Calculated properties

compound & symmetry & system & method & remark & result \\
\hline
cubic NiIn$_4$ & Pm$\bar{3}$m, cubic & - & PBEsol+DMFT & - & maximum long-time d-shell magnetic moment in the paramagnetic phase 0.050 Bohr magnetons; maximum equal-time d-shell moment 0.938 Bohr magnetons; effective mass enhancement 1.059 \\
orthorhombic CaZr$_2$TeO$_8$ & Cmmm, orthorhombic & -3% biaxial strain in the (001) plane & SevenNet-l3i5+D3(BJ) (machine-learned potential) & - & elastic strain energy 21.46 meV/atom; mean in-plane stress σ$_∥$ (positive = tensile) -8.908 GPa \\
tetragonal RbKLi$_2$Se$_2$ & P4mm, tetragonal & -3% biaxial strain in the (110) plane & PBEsol+D3(BJ) & - & V/N 22.4 Å³ per atom \\
monoclinic K$_2$YScTe$_4$ & P2/m, monoclinic & - & DFT (r2SCAN) & - & m$_h$* (harmonic average over directions) 0.342 mₑ \\
orthorhombic WRu & Cmmm, orthorhombic & - & r2SCAN+SOC & - & near-Fermi-level density of states (DOS, window half-width ≈ 0.2 eV) 0.449 states/eV per atom; mean carrier speed at the Fermi energy 4.694 10⁵ m/s \\
tetragonal CdHgTe$_2$ & P$\bar{4}$m2, tetragonal & - & hybrid DFT (HSE06) & doubtful: it includes the strain energy of another functional's geometry & mixing enthalpy with respect to F$\bar{4}$3m CdTe and F$\bar{4}$3m HgTe 5.002 meV/atom \\
trigonal PbGe$_2$SSe$_2$ & P$\bar{3}$m1, trigonal & - & optB88-vdW & - & E$_{form}$ -0.47 eV per atom \\
monoclinic InMoO$_4$F & C2/m, monoclinic & +3% uniaxial strain along [001], other dimensions held & HSE06+BSE & - & energy of the lowest optically active exciton 3.791 eV; real part of the complex refractive index at 589 nm with excitonic effects 1.807 \\
triclinic SnTiSiGeO$_7$ & P1, triclinic & - & hybrid DFT (HSE06) & - & calculated E$_g$ 2.74 eV \\
TiMnTe4 & P-3m1 & at 1.5 GPa & MS-B86bl & - & net spin moment 0.50 μB per atom \\
cubic Li$_{12}$Sb$_3$As & Pm$\bar{3}$m, cubic & - & DFT (PBEsol) & - & optical anisotropy Δn (n$_e$ − n$_o$) 0.000 \\
rhombohedral LaPd$_2$Ga & R$\bar{3}$m, rhombohedral & - & PBEsol+DMFT & - & maximum long-time d-shell magnetic moment in the paramagnetic phase 0.017 Bohr magnetons; maximum equal-time d-shell moment 0.727 Bohr magnetons; effective mass enhancement 1.009 \\
tetragonal BeHg$_3$S$_4$ & I$\bar{4}$2m, tetragonal & -1% biaxial strain in the (001) plane & GW (G0W0 from r2SCAN) & - & calculated lowest direct band-gap energy E$_{dir}$ 1.315 eV \\
trigonal Ga$_8$TeSe$_7$ & P3m1, trigonal & -1.5% uniaxial strain along [11-20] & rVV10 & - & V/N 26.2 Å³ per atom \\
orthorhombic V$_3$B$_4$ & Immm, orthorhombic & +2% uniaxial strain along [100], other dimensions held & DFT (r2SCAN) & - & lowest optical phonon frequency at Γ (imaginary shown as negative) 242.1 cm⁻¹ \\
Ba2Al4Si3As & P-4m2 & - & DFT (PBEsol) & - & near-Fermi-level density of states (DOS, window half-width ≈ 0.2 eV) 0.328 states/eV per atom; isotropic shear modulus μ (Hill approximation) 32.40 GPa; polycrystalline Young's modulus (Hill) 83.01 GPa; second-order elastic constant C$_{11}$ 100.7 GPa; second-order elastic constant C$_{12}$ 55.68 GPa; second-order elastic constant C$_{13}$ 33.60 GPa \\